{"formula": "Zn₄SeS₃", "sg": "P4̄3m", "case": "F replacing Se, chemically ordered alloy", "xc": "r2SCAN with HSE06 band edges", "remark": "the host's gap may be too narrow; this method missed its lab check", "transition level above valence band (+1/-1) [eV]": 2.33, "transition level below conduction band (+1/-1) [eV]": 0.70}